Calculated properties

formula, space group, system, method, remark, result
In3Ga3P2Sb4, Cm, -, optB88-vdW, -, electronic DOS in a window of about ±0.4 eV centered on the Fermi energy 0.120 states/eV per atom
Hf2Ni2Si3, P21/m, "Ge substituting for Si (3-fold site), 1 in 12", r2SCAN+SOC, doubtful: it includes the strain energy of another functional's geometry, ΔE_sub 0.52 eV
SrCaO6, C2, -, r²SCAN, -, cell volume per atom 13.2 Å³/atom
AgZn2AlSe4, I-42m, "Sb substituting for Se, 1 in 16", HSE, "doubtful: a missing or small moment may come from starting with too little spin, or none", theoretical largest eigenvalue gap in the neighborhood of the Fermi level 1.105 eV; theoretical energy separation between the highest filled and lowest empty states 0.000 eV; total spin magnetic moment of the cell 0.000 μB; largest local magnetic moment (spin contribution) 0.000 μB
InNbO3, R-3, "sheet, 4 layers", HSE, -, theoretical minimum direct band gap 1.692 eV
orthorhombic plutonium tribromide (PuBr3), Cmcm, "two-dimensional structure, layer count 1", HSE06+D3(BJ), doubtful, theoretical electronic band gap 2.66 eV
orthorhombic Ag2SiTe3, Imm2, "(010) face, 12.9 Å thick layer", GGA-PBEsol, -, surface energy 0.21 J/m^2
tetragonal Mo2CoNi, I4/mmm, "(100) face, 5.5 Å thick layer", SCAN+rVV10, doubtful: it includes the strain energy of another functional's geometry, surface energy 3.23 J/m^2
monoclinic Cd5ZnS5Te, Cm, -, GW (G0W0@r2SCAN), -, theoretical largest eigenvalue gap in the neighborhood of the Fermi level 1.370 eV; theoretical energy separation between the highest filled and lowest empty states 1.370 eV
monoclinic Al3GaGe2O10, Cm, -, r²SCAN, -, formation energy -2.56 eV/atom
monoclinic Ba3SrAu4Sn4, C2/m, -, PET-MAD-S 1.6 (machine-learned potential), -, Hill-averaged shear modulus G_H 23.38 GPa; aggregate Young's modulus Y (VRH) 59.83 GPa; highest zone-center phonon frequency of the computed cell 152.8 cm-1; Poisson's ratio from the Hill-averaged bulk and shear moduli 0.280; polycrystalline P-wave velocity 3.116 km/s; v_t (polycrystal) 1.723 km/s
rhombohedral SnGeSeTe, R3m, "(11-20) face, 6.3 Å thick layer", HSEsol, -, ionisation energy 5.13 eV